Calculations on Cl_F (next to 1 Au) in CuAuF5 (copper gold fluoride) (space group C2/c) (1 out of 20) with SevenNet-0+D3(BJ) (machine-learned potential) yield a substitution energy of 0.84 eV. Calculations on a neutral Au-on-Pd antisite (next to 10 Au and 2 Pd) in Pd3Au7 (space group C2/m) (30-atom cell) with r2SCAN+SOC yield a density of states within about 0.4 eV of the Fermi level of 0.354 states/eV per atom. With DFT-r2SCAN, we obtain for HgZn4S4Se (space group Cm) a lattice constant a of 6.769 Å, a lattice constant b of 3.908 Å and a lattice constant c of 16.31 Å. Calculations on Ta3NbP4 (space group Imm2) with DFT-PBEsol yield a bulk modulus of 212 GPa. Calculations on neutral V_O in Ba2PtInO6 (barium platinum indium oxide) (space group Fm-3m) (relative to the pure elements, supercell of 30 atoms) with DFT-PBEsol yield a defect formation energy of 2.42 eV. Calculations on La3ZnN (space group R-3c) with DFT-PBEsol (remark: without LO-TO splitting) yield a top optical phonon of 348 cm⁻¹. With DFT-PBEsol, we obtain for Ba substituting for Y in Y2C3N6 (space group R-3c) (1 in 8) a net spin moment of the cell of 1 μB and a largest spin moment on one atom of 0.052 μB. Calculations on neutral Te_Hg in HgZn4S2Te3 (space group R3m) (relative to the pure elements, supercell of 40 atoms) with optB86b-vdW (remark: doubtful: it includes the strain energy of another functional's geometry) yield a defect formation energy of 1.72 eV.